DFT results

With PBEsol ΔSCF on r²SCAN+rVV10 geometries, we obtain for a C atom (in C8H10O2Ru; bonded to O and Ru; one of 2 alike) of the adsorbed product of the step Ru(dmbd)(CO)3 → Ru(dmbd)(CO)2* + CO (dmbd = 2,3-dimethylbutadiene) on hydroxylated α-Al2O3 (0001) facet with bridge-bonded OH at a surface concentration of 15.3/nm² (coverage 0.73 × 10¹⁴ cm⁻²) (remark: its lab check passed, but had no case like this; the product may have lower forms) a C 1s BE (vs. E_vac of the adsorbate-free surface, one-point calibration to experiment) of 291.43 eV.